Simulation summary

r²SCAN+rVV10 predicts that FeNbTe3 [P2_1/m] has a κ-weighted median phonon MFP (r2SCAN, BTE, 300 K) of 38.3 nm and a r2SCAN BTE 4ph share of heat-carrying phonon scattering at T = 300 K of 3.7 %. r²SCAN+rVV10 gives Cs2Sn2O3 [Pnma] a κ-weighted median phonon MFP (r2SCAN, BTE, 300 K) of 20.0 nm and a r2SCAN BTE 4ph share of heat-carrying phonon scattering at T = 300 K of 9.5 %. r²SCAN+rVV10 predicts that InGeS3 [P-31m] has a κ-weighted median phonon MFP (r2SCAN, BTE, 300 K) of 65.5 nm and a r2SCAN BTE 4ph share of heat-carrying phonon scattering at T = 300 K of 6.3 %. r2SCAN meta-GGA gives ZrTi3In2N2 [P3m1] a κ-weighted median phonon MFP (r2SCAN, BTE, 300 K) of 35.6 nm and a r2SCAN BTE 4ph share of heat-carrying phonon scattering at T = 300 K of 6.0 %. r2SCAN meta-GGA predicts that Gd3ZnAlS7 [P6_3] has a κ-weighted median phonon MFP (r2SCAN, BTE, 300 K) of 26.8 nm and a r2SCAN BTE 4ph share of heat-carrying phonon scattering at T = 300 K of 8.3 %. r2SCAN meta-GGA gives MgNiGe2O6 [C2/c] a κ-weighted median phonon MFP (r2SCAN, BTE, 300 K) of 92.4 nm, a r2SCAN BTE 4ph share of heat-carrying phonon scattering at T = 300 K of 3.1 % and a fraction of bulk lattice thermal conductivity retained at a grain size of 50 nm at 300 K (r2SCAN) of 44.1 %. r2SCAN meta-GGA gives PdGa2 [Fm-3m] a κ-weighted median phonon MFP (r2SCAN, BTE, 300 K) of 4.0 nm and a r2SCAN BTE 4ph share of heat-carrying phonon scattering at T = 300 K of 18.9 %. r2SCAN meta-GGA gives HfTe4 [P4/mcc] a κ-weighted median phonon MFP (r2SCAN, BTE, 300 K) of 42.7 nm and a r2SCAN BTE 4ph share of heat-carrying phonon scattering at T = 300 K of 2.9 %. r²SCAN+rVV10 predicts that platinum diselenide (PtSe2) [P-3m1] has a κ-weighted median phonon MFP (r2SCAN, BTE, 300 K) of 91.0 nm and a r2SCAN BTE 4ph share of heat-carrying phonon scattering at T = 300 K of 4.9 %. r2SCAN meta-GGA gives AgPtF6 [P-1] a κ-weighted median phonon MFP (r2SCAN, BTE, 300 K) of 8.9 nm and a r2SCAN BTE 4ph share of heat-carrying phonon scattering at T = 300 K of 16.5 %. r2SCAN meta-GGA predicts that Ba5Ga6O14 [Cmc21] has a κ-weighted median phonon MFP (r2SCAN, BTE, 300 K) of 30.0 nm and a r2SCAN BTE 4ph share of heat-carrying phonon scattering at T = 300 K of 7.2 %. r2SCAN meta-GGA gives perovskite MnVO3 [Pnma] a κ-weighted median phonon MFP (r2SCAN, BTE, 300 K) of 13.2 nm and a r2SCAN BTE 4ph share of heat-carrying phonon scattering at T = 300 K of 13.0 %. r2SCAN meta-GGA gives Ti8In4BN3 [P-3m1] a κ-weighted median phonon MFP (r2SCAN, BTE, 300 K) of 26.9 nm and a r2SCAN BTE 4ph share of heat-carrying phonon scattering at T = 300 K of 6.2 %. r²SCAN+rVV10 predicts that Bi3InS6 [R3m] has a κ-weighted median phonon MFP (r2SCAN, BTE, 300 K) of 18.6 nm, an isotope-pure κ_ph at T = 300 K, averaged over directions (BTE, r2SCAN) of 1.45 W/m·K, a r2SCAN BTE 4ph share of heat-carrying phonon scattering at T = 300 K of 13.9 % and a κ_L along the highest-κ direction at 300 K (r2SCAN, BTE) of 1.91 W/m·K. r2SCAN meta-GGA predicts that Gd4AsSe3 [I4/mmm] has a κ-weighted median phonon MFP (r2SCAN, BTE, 300 K) of 343.0 nm and a r2SCAN BTE 4ph share of heat-carrying phonon scattering at T = 300 K of 13.5 %. r2SCAN meta-GGA predicts that Y2SnSe [I41/amd] has a κ-weighted median phonon MFP (r2SCAN, BTE, 300 K) of 38.1 nm and a r2SCAN BTE 4ph share of heat-carrying phonon scattering at T = 300 K of 15.0 %. r2SCAN meta-GGA predicts that grattarolaite (Fe3O3(PO4)) has a κ-weighted median phonon MFP (r2SCAN, BTE, 300 K) of 20.1 nm and a r2SCAN BTE 4ph share of heat-carrying phonon scattering at T = 300 K of 29.0 %. r2SCAN meta-GGA gives Ti8Al4C3O [P-3m1] a κ-weighted median phonon MFP (r2SCAN, BTE, 300 K) of 34.7 nm and a r2SCAN BTE 4ph share of heat-carrying phonon scattering at T = 300 K of 12.2 %. r2SCAN meta-GGA gives Sr3Ga3N5 [C2/c] a κ-weighted median phonon MFP (r2SCAN, BTE, 300 K) of 32.3 nm and a r2SCAN BTE 4ph share of heat-carrying phonon scattering at T = 300 K of 9.4 %. r²SCAN+rVV10 predicts that LiSr2AlGe2 [Ibam] has a κ-weighted median phonon MFP (r2SCAN, BTE, 300 K) of 24.6 nm and a r2SCAN BTE 4ph share of heat-carrying phonon scattering at T = 300 K of 10.0 %. r2SCAN meta-GGA predicts that Y4CuS3 [Cmmm] has a κ-weighted median phonon MFP (r2SCAN, BTE, 300 K) of 75.9 nm, a r2SCAN BTE 4ph share of heat-carrying phonon scattering at T = 300 K of 6.4 % and a r2SCAN isotope effect P = (κ_pure − κ_nat)/κ_nat on the lattice thermal conductivity at 300 K of 0.64 %. r²SCAN+rVV10 predicts that Ga2BiSb [I-42d] has a κ-weighted median phonon MFP (r2SCAN, BTE, 300 K) of 318.7 nm and a r2SCAN BTE 4ph share of heat-carrying phonon scattering at T = 300 K of 25.8 %. r²SCAN+rVV10 predicts that Ca3Bi2Te6 [R-3m] has a κ-weighted median phonon MFP (r2SCAN, BTE, 300 K) of 26.7 nm, an isotope-pure κ_ph at T = 300 K, averaged over directions (BTE, r2SCAN) of 1.97 W/m·K and a r2SCAN BTE 4ph share of heat-carrying phonon scattering at T = 300 K of 9.7 %. r2SCAN meta-GGA predicts that NbSiO4 [I41/amd] has a κ-weighted median phonon MFP (r2SCAN, BTE, 300 K) of 56.0 nm and a r2SCAN BTE 4ph share of heat-carrying phonon scattering at T = 300 K of 5.5 %. r2SCAN meta-GGA gives Ca3Ga4O9 [Cmm2] a κ-weighted median phonon MFP (r2SCAN, BTE, 300 K) of 13.9 nm and a r2SCAN BTE 4ph share of heat-carrying phonon scattering at T = 300 K of 18.3 %. r2SCAN meta-GGA gives YMoN2 [Pnma] a κ-weighted median phonon MFP (r2SCAN, BTE, 300 K) of 61.4 nm and a r2SCAN BTE 4ph share of heat-carrying phonon scattering at T = 300 K of 2.0 %. r²SCAN+rVV10 gives V8O [P4_2/mnm] a κ-weighted median phonon MFP (r2SCAN, BTE, 300 K) of 60.2 nm and a r2SCAN BTE 4ph share of heat-carrying phonon scattering at T = 300 K of 5.0 %. r2SCAN meta-GGA predicts that EuB2S4 [P2_1/c] has a κ-weighted median phonon MFP (r2SCAN, BTE, 300 K) of 22.0 nm and a r2SCAN BTE 4ph share of heat-carrying phonon scattering at T = 300 K of 8.0 %. r2SCAN meta-GGA gives Fe3Si2O8 [P21/c] a κ-weighted median phonon MFP (r2SCAN, BTE, 300 K) of 37.6 nm and a r2SCAN BTE 4ph share of heat-carrying phonon scattering at T = 300 K of 4.3 %.